Relaxed structures from a DFT study of O on P's site at the P core of the Lomer edge dislocation in GaP (F-43m)

They can include metastable forms and reference structures, such as a clean host or a free molecule. Learned potentials proposed many of the starting structures, and made any amorphous part.

The defect in the dipole's cell (Ga280OP279, charge -1), relaxed in r2SCAN:
560
Lattice="19.1433 -19.3605 -1.9294 19.1434 19.3605 1.9258 0 0 15.4207" pbc="T T T"
Ga 26.886 -0.533 -0.052
Ga 19.132 -17.299 -0.006
P 17.316 -15.871 -0.011
P 21.16 -15.922 -0.006
Ga 19.643 -11.776 -0.005
Ga 23.485 -11.807 -0.006
Ga 15.891 -11.677 -0.004
Ga 12.104 -11.568 0.026
P 25.487 -10.461 -0.008
P 21.583 -10.392 -0.006
P 10.203 -10.258 0.012
P 14.037 -10.3 0.011
P 17.806 -10.343 -0.004
Ga 8.294 -6.414 0.01
Ga 12.118 -6.414 0.008
Ga 15.866 -6.319 0.002
Ga 19.594 -6.222 -0.004
Ga 23.455 -6.206 -0.007
Ga 27.381 -6.126 -0.012
Ga 31.318 -6.126 -0.012
P 10.206 -5.159 0.007
P 6.459 -5.021 0.007
P 13.954 -5.024 0.004
P 17.654 -4.848 -0.001
P 21.472 -4.828 -0.004
P 25.36 -4.77 -0.008
P 33.342 -4.77 -0.009
P 29.351 -4.658 -0.014
Ga 8.998 -1.186 0.005
Ga 11.421 -1.187 0.005
Ga 5.321 -0.788 0.003
Ga 15.101 -0.789 0.001
Ga 1.462 -0.712 0
Ga 18.965 -0.71 0.001
Ga 35.861 -0.668 -0.012
Ga 22.87 -0.65 0.001
Ga 31.911 -0.602 -0.044
O 29.508 3.763 1.225
Ga 30.916 2.603 1.694
P 18.776 -18.648 1.922
Ga 21.375 -14.554 1.921
Ga 17.543 -14.512 1.917
P 23.391 -13.206 1.92
P 19.515 -13.146 1.92
P 15.786 -13.008 1.915
Ga 10.203 -8.967 1.938
Ga 14.05 -8.99 1.928
Ga 17.815 -9.001 1.923
Ga 21.594 -9 1.921
Ga 25.482 -9.026 1.919
Ga 29.348 -9.036 1.917
P 8.27 -7.705 1.937
P 12.137 -7.706 1.933
P 15.931 -7.641 1.927
P 19.684 -7.594 1.922
P 23.528 -7.615 1.92
P 27.416 -7.567 1.916
Ga 10.207 -3.88 1.934
Ga 6.576 -3.714 1.934
Ga 13.84 -3.714 1.931
Ga 17.471 -3.485 1.925
Ga 21.301 -3.446 1.922
Ga 25.251 -3.354 1.916
Ga 33.462 -3.361 1.918
Ga 29.34 -3.209 1.91
P 8.451 -2.425 1.932
P 11.964 -2.428 1.932
P 4.916 -2.128 1.93
P 15.502 -2.129 1.927
P 19.292 -2.068 1.925
P 23.161 -2.028 1.922
P 35.549 -2.031 1.916
P 27.172 -1.906 1.896
P 31.54 -1.912 1.913
Ga 7.852 1.833 1.928
Ga 12.572 1.831 1.927
Ga 3.867 2.014 1.927
Ga 16.565 2.014 1.926
Ga 20.469 2.071 1.925
Ga 24.359 2.139 1.925
Ga 34.455 2.128 1.903
P 10.209 2.983 1.925
P 5.979 3.329 1.925
P 14.445 3.328 1.926
P 18.418 3.438 1.927
P 22.3 3.49 1.931
P 32.864 3.789 1.888
Ga 8.265 7.413 1.922
Ga 12.147 7.413 1.922
Ga 16.068 7.553 1.924
Ga 19.906 7.587 1.928
Ga 23.647 7.697 1.933
P 10.206 8.877 1.92
P 14.067 8.9 1.921
P 17.967 8.97 1.925
P 21.735 9.031 1.929
P 25.492 9.086 1.94
Ga 19.962 13.141 1.927
Ga 23.687 13.05 1.934
Ga 16.103 13.153 1.922
P 18.085 14.534 1.923
P 21.899 14.52 1.929
P 25.908 3.848 1.955
Ga 27.424 7.829 1.975
Ga 28.127 3.452 2.502
Ga 19.157 -17.3 3.849
P 17.353 -15.869 3.848
P 21.175 -15.921 3.849
Ga 19.639 -11.776 3.846
Ga 23.483 -11.808 3.847
Ga 15.881 -11.68 3.841
Ga 12.079 -11.588 3.801
P 25.485 -10.461 3.845
P 21.58 -10.393 3.846
P 14.019 -10.313 3.834
P 17.799 -10.346 3.846
Ga 19.594 -6.222 3.849
Ga 23.456 -6.204 3.845
Ga 27.382 -6.123 3.842
Ga 31.315 -6.124 3.841
P 21.472 -4.827 3.848
P 25.361 -4.766 3.839
P 33.34 -4.769 3.84
P 29.35 -4.652 3.837
Ga 22.862 -0.655 3.844
Ga 35.854 -0.662 3.839
Ga 26.835 -0.494 3.796
Ga 31.877 -0.491 3.812
P 34.033 0.797 3.837
P 28.24 1.426 3.806
P 30.458 1.431 3.757
Ga 32.973 5.089 3.833
P 8.241 5.966 3.85
P 12.167 5.965 3.85
P 31.111 6.431 3.817
Ga 14.071 10.334 3.848
P 16.025 11.746 3.849
P 12.138 11.794 3.845
Ga 18.264 15.911 3.85
P 10.201 -10.247 3.871
Ga 8.293 -6.416 3.865
Ga 12.118 -6.415 3.86
Ga 15.866 -6.319 3.852
P 10.205 -5.16 3.861
P 6.458 -5.022 3.862
P 13.954 -5.024 3.857
P 17.654 -4.848 3.851
Ga 8.997 -1.188 3.86
Ga 11.42 -1.188 3.859
Ga 5.319 -0.79 3.857
Ga 15.101 -0.79 3.854
Ga 1.459 -0.713 3.853
Ga 18.964 -0.711 3.85
P 7.423 0.515 3.856
P 12.995 0.513 3.855
P 3.512 0.665 3.855
P 16.908 0.665 3.854
P 20.793 0.714 3.854
P 24.691 0.795 3.857
Ga 10.205 4.449 3.851
Ga 6.141 4.713 3.852
Ga 14.267 4.711 3.852
Ga 18.167 4.805 3.851
Ga 21.978 4.848 3.852
Ga 25.608 5.167 3.863
Ga 29.152 5.167 3.888
P 16.153 6.155 3.851
P 20.014 6.218 3.854
P 23.673 6.407 3.881
P 27.384 6.624 3.938
Ga 17.958 10.361 3.852
Ga 21.732 10.368 3.859
Ga 25.49 10.385 3.867
P 23.612 11.735 3.861
P 19.864 11.773 3.855
Ga 22.089 15.879 3.856
P 20.268 17.296 3.852
P 27.171 -1.89 5.735
P 31.531 -1.889 5.738
P 18.781 -18.648 5.776
Ga 21.388 -14.554 5.777
Ga 17.572 -14.508 5.776
P 23.4 -13.204 5.776
P 19.534 -13.142 5.776
P 15.827 -12.994 5.777
Ga 10.21 -8.962 5.797
Ga 14.043 -9 5.762
Ga 17.813 -9.003 5.774
Ga 21.593 -9 5.773
Ga 25.481 -9.027 5.772
P 8.272 -7.702 5.795
P 12.14 -7.702 5.79
P 15.926 -7.647 5.771
P 19.682 -7.595 5.775
P 23.527 -7.615 5.77
P 27.415 -7.567 5.768
Ga 10.207 -3.882 5.789
Ga 6.576 -3.715 5.79
Ga 13.84 -3.716 5.785
Ga 17.469 -3.487 5.779
Ga 21.298 -3.447 5.774
Ga 25.246 -3.351 5.757
Ga 33.457 -3.35 5.754
Ga 29.344 -3.204 5.757
P 8.451 -2.428 5.787
P 11.964 -2.429 5.787
P 4.915 -2.128 5.786
P 15.501 -2.13 5.782
P 19.29 -2.068 5.778
P 23.157 -2.025 5.772
P 35.547 -2.027 5.767
Ga 7.855 1.832 5.782
Ga 12.562 1.83 5.782
Ga 3.877 2.013 5.781
Ga 16.539 2.011 5.782
Ga 20.404 2.058 5.782
Ga 24.202 2.136 5.783
Ga 34.509 2.124 5.769
Ga 27.716 2.568 5.823
Ga 30.975 2.617 5.757
P 10.207 2.982 5.78
P 5.984 3.329 5.78
P 14.43 3.328 5.78
P 18.382 3.439 5.781
P 22.203 3.494 5.784
P 25.773 3.795 5.776
P 32.935 3.78 5.772
Ga 8.263 7.413 5.776
Ga 12.144 7.412 5.776
Ga 16.065 7.552 5.779
Ga 19.901 7.587 5.783
Ga 23.632 7.713 5.811
Ga 27.392 7.894 5.84
P 10.204 8.877 5.774
P 14.064 8.9 5.776
P 17.962 8.97 5.78
P 21.721 9.04 5.796
P 25.456 9.127 5.818
Ga 19.961 13.141 5.783
Ga 23.685 13.051 5.789
Ga 16.101 13.154 5.776
P 18.084 14.535 5.777
P 21.898 14.521 5.784
P 29.33 4.15 5.92
Ga 19.161 -17.302 7.704
P 17.357 -15.87 7.703
P 21.178 -15.921 7.705
Ga 19.651 -11.773 7.703
Ga 23.489 -11.807 7.703
Ga 15.903 -11.672 7.705
Ga 12.147 -11.498 7.719
P 25.489 -10.46 7.7
P 21.589 -10.39 7.702
P 10.204 -10.25 7.726
P 14.077 -10.256 7.715
P 17.816 -10.337 7.705
Ga 8.296 -6.415 7.723
Ga 12.121 -6.416 7.72
Ga 15.861 -6.328 7.704
Ga 19.593 -6.223 7.702
Ga 23.454 -6.205 7.694
Ga 27.38 -6.126 7.692
Ga 31.318 -6.125 7.692
P 10.208 -5.161 7.718
P 6.46 -5.022 7.72
P 13.956 -5.025 7.714
P 17.65 -4.853 7.704
P 21.471 -4.827 7.701
P 25.36 -4.765 7.686
P 33.338 -4.763 7.683
P 29.35 -4.655 7.682
Ga 8.997 -1.188 7.714
Ga 11.42 -1.19 7.714
Ga 5.321 -0.79 7.712
Ga 15.095 -0.792 7.71
Ga 1.462 -0.714 7.709
Ga 18.953 -0.718 7.708
Ga 22.844 -0.667 7.704
Ga 35.86 -0.668 7.698
Ga 26.792 -0.586 7.694
Ga 31.904 -0.574 7.691
P 7.424 0.515 7.711
P 12.992 0.513 7.71
P 3.515 0.666 7.709
P 16.9 0.664 7.709
P 20.776 0.71 7.71
P 24.668 0.788 7.708
P 34.035 0.785 7.694
P 28.225 1.28 7.732
P 30.465 1.293 7.673
Ga 10.207 4.448 7.707
Ga 6.146 4.713 7.707
Ga 14.266 4.712 7.707
Ga 18.167 4.806 7.709
Ga 21.981 4.853 7.713
Ga 25.663 5.095 7.713
Ga 33.029 5.096 7.702
P 8.244 5.966 7.705
P 12.168 5.965 7.705
P 16.154 6.156 7.707
P 20.018 6.221 7.711
P 23.722 6.371 7.723
P 31.277 6.583 7.719
Ga 10.205 10.324 7.7
Ga 14.07 10.333 7.702
Ga 17.957 10.362 7.707
Ga 21.726 10.373 7.723
Ga 25.477 10.412 7.741
P 16.023 11.746 7.702
P 12.138 11.794 7.697
P 19.86 11.776 7.714
P 23.599 11.751 7.728
Ga 18.262 15.913 7.703
Ga 22.09 15.876 7.714
P 20.269 17.295 7.707
Ga 29.343 5.391 7.805
P 27.408 6.592 7.754
P 18.782 -18.649 9.631
Ga 21.391 -14.554 9.632
Ga 17.576 -14.51 9.631
P 23.402 -13.203 9.631
P 19.538 -13.141 9.631
P 15.828 -12.999 9.63
Ga 17.822 -8.996 9.633
Ga 21.597 -8.998 9.629
Ga 25.483 -9.027 9.626
P 12.14 -7.705 9.649
P 15.94 -7.632 9.644
P 19.69 -7.589 9.632
P 23.53 -7.613 9.624
P 27.417 -7.568 9.621
Ga 10.208 -3.88 9.645
Ga 6.578 -3.713 9.646
Ga 13.84 -3.717 9.642
Ga 17.465 -3.493 9.635
Ga 21.291 -3.453 9.632
Ga 25.225 -3.383 9.624
Ga 33.473 -3.379 9.618
Ga 29.346 -3.236 9.617
P 8.453 -2.426 9.643
P 11.965 -2.428 9.643
P 4.917 -2.127 9.641
P 15.5 -2.13 9.638
P 19.285 -2.073 9.635
P 23.15 -2.035 9.632
P 35.551 -2.034 9.624
P 27.152 -1.947 9.616
P 31.545 -1.941 9.611
Ga 7.857 1.832 9.638
Ga 12.56 1.83 9.637
Ga 3.88 2.013 9.636
Ga 16.536 2.011 9.637
Ga 20.398 2.057 9.638
Ga 24.186 2.116 9.642
Ga 34.517 2.116 9.624
Ga 30.994 2.563 9.607
P 10.207 2.983 9.635
P 5.986 3.329 9.635
P 14.429 3.328 9.636
P 18.38 3.439 9.637
P 22.199 3.491 9.64
P 25.76 3.775 9.644
P 32.934 3.768 9.623
Ga 8.267 7.413 9.631
Ga 12.147 7.412 9.632
Ga 16.068 7.552 9.634
Ga 19.905 7.588 9.639
P 10.207 8.877 9.629
P 14.067 8.899 9.63
P 17.966 8.97 9.635
P 21.738 9.026 9.645
Ga 19.96 13.144 9.64
Ga 16.101 13.156 9.625
P 18.083 14.537 9.632
P 21.899 14.521 9.647
Ga 10.207 -8.968 9.655
Ga 14.06 -8.979 9.653
P 8.275 -7.704 9.653
Ga 27.693 2.56 9.652
P 29.343 4.104 9.676
Ga 23.652 7.689 9.653
Ga 27.402 7.865 9.679
P 25.473 9.112 9.665
Ga 23.687 13.052 9.66
Ga 27.378 -6.134 11.55
Ga 31.321 -6.135 11.549
P 33.348 -4.784 11.544
P 29.351 -4.673 11.543
Ga 26.799 -0.594 11.546
Ga 31.909 -0.594 11.542
P 34.037 0.778 11.548
P 30.464 1.267 11.518
P 12.141 11.792 11.55
Ga 19.162 -17.302 11.559
P 17.358 -15.871 11.556
P 21.179 -15.921 11.56
Ga 19.651 -11.773 11.559
Ga 23.489 -11.806 11.559
Ga 15.905 -11.67 11.555
Ga 12.124 -11.543 11.59
P 25.49 -10.459 11.556
P 21.589 -10.389 11.558
P 10.211 -10.258 11.584
P 14.057 -10.284 11.579
P 17.817 -10.336 11.559
Ga 8.296 -6.413 11.579
Ga 12.119 -6.414 11.575
Ga 15.867 -6.318 11.573
Ga 19.594 -6.221 11.563
Ga 23.45 -6.213 11.556
P 10.208 -5.158 11.574
P 6.46 -5.02 11.574
P 13.955 -5.024 11.571
P 17.654 -4.847 11.568
P 21.471 -4.827 11.562
P 25.354 -4.781 11.553
Ga 8.998 -1.187 11.57
Ga 11.421 -1.189 11.57
Ga 5.322 -0.789 11.568
Ga 15.096 -0.791 11.566
Ga 1.464 -0.713 11.565
Ga 18.954 -0.718 11.564
Ga 22.846 -0.67 11.564
Ga 35.862 -0.672 11.554
P 7.425 0.516 11.566
P 12.993 0.514 11.566
P 3.516 0.666 11.565
P 16.901 0.664 11.564
P 20.778 0.709 11.564
P 24.67 0.782 11.567
P 28.223 1.278 11.561
Ga 10.208 4.449 11.563
Ga 6.148 4.714 11.562
Ga 14.268 4.712 11.563
Ga 18.17 4.806 11.566
Ga 21.985 4.85 11.571
Ga 25.671 5.081 11.586
Ga 33.033 5.085 11.554
Ga 29.347 5.36 11.573
P 8.246 5.967 11.56
P 12.169 5.966 11.561
P 16.157 6.156 11.563
P 20.022 6.22 11.567
P 23.732 6.363 11.577
P 27.42 6.573 11.599
P 31.278 6.568 11.566
Ga 10.207 10.323 11.555
Ga 14.075 10.332 11.556
Ga 17.962 10.36 11.561
Ga 21.738 10.365 11.572
Ga 25.503 10.376 11.607
P 16.028 11.745 11.553
P 23.622 11.727 11.587
P 19.869 11.771 11.566
Ga 18.267 15.91 11.56
Ga 22.09 15.881 11.57
P 20.269 17.297 11.563
Ga 30.994 2.534 13.446
P 29.339 4.071 13.44
P 18.779 -18.649 13.486
Ga 21.39 -14.555 13.488
Ga 17.576 -14.513 13.485
P 23.401 -13.204 13.487
P 19.537 -13.143 13.487
P 15.842 -12.991 13.479
Ga 10.206 -8.967 13.51
Ga 14.049 -8.993 13.509
Ga 17.816 -9 13.491
Ga 21.594 -9 13.488
Ga 25.482 -9.027 13.485
P 8.273 -7.704 13.505
P 12.138 -7.705 13.502
P 15.93 -7.642 13.499
P 19.685 -7.593 13.49
P 23.528 -7.616 13.486
P 27.416 -7.569 13.482
Ga 10.208 -3.878 13.501
Ga 6.577 -3.712 13.501
Ga 13.84 -3.714 13.498
Ga 17.471 -3.485 13.494
Ga 21.299 -3.447 13.492
Ga 25.236 -3.377 13.48
Ga 33.477 -3.389 13.471
Ga 29.344 -3.239 13.467
P 8.452 -2.424 13.498
P 11.965 -2.426 13.499
P 4.917 -2.126 13.496
P 15.501 -2.129 13.494
P 19.292 -2.066 13.494
P 23.16 -2.029 13.494
P 27.165 -1.951 13.467
P 31.551 -1.963 13.458
P 35.552 -2.036 13.481
Ga 7.857 1.833 13.493
Ga 12.563 1.831 13.493
Ga 3.881 2.013 13.492
Ga 16.541 2.012 13.492
Ga 20.406 2.058 13.493
Ga 24.199 2.122 13.503
Ga 34.517 2.112 13.477
Ga 27.709 2.495 13.549
P 10.209 2.983 13.491
P 5.987 3.33 13.491
P 14.432 3.328 13.492
P 18.385 3.439 13.493
P 22.208 3.491 13.496
P 25.79 3.762 13.507
P 32.93 3.757 13.472
Ga 8.268 7.414 13.487
Ga 12.149 7.413 13.488
Ga 16.072 7.552 13.491
Ga 19.914 7.585 13.496
Ga 23.661 7.689 13.503
P 10.208 8.878 13.485
P 14.07 8.9 13.486
P 17.972 8.97 13.491
P 21.747 9.025 13.498
P 25.517 9.065 13.532
Ga 16.109 13.145 13.482
Ga 19.964 13.141 13.492
Ga 23.688 13.052 13.505
P 18.087 14.533 13.487
P 21.9 14.521 13.497
Ga 27.455 7.798 13.566
P 30.432 1.201 15.311
P 7.424 0.516 15.422
P 12.996 0.514 15.42
P 3.514 0.667 15.42
P 16.909 0.665 15.419
P 20.794 0.712 15.42
P 24.707 0.783 15.414
P 34.032 0.774 15.399
Ga 10.209 4.449 15.418
Ga 6.147 4.713 15.418
Ga 14.274 4.712 15.419
Ga 18.181 4.805 15.423
Ga 22.006 4.846 15.43
Ga 25.681 5.097 15.432
Ga 33.057 5.094 15.389
Ga 29.404 5.184 15.426
P 8.246 5.967 15.416
P 12.172 5.966 15.416
P 16.164 6.155 15.419
P 20.036 6.216 15.424
P 23.741 6.37 15.428
P 31.26 6.516 15.441
Ga 10.206 10.324 15.412
Ga 14.074 10.333 15.414
Ga 17.961 10.361 15.418
Ga 21.734 10.368 15.423
Ga 25.494 10.384 15.439
P 16.027 11.746 15.415
P 23.616 11.732 15.429
P 12.14 11.792 15.411
P 19.867 11.773 15.419
Ga 18.268 15.909 15.415
Ga 22.09 15.88 15.423
P 20.27 17.297 15.418
P 28.217 1.353 15.52
P 27.505 6.488 15.501
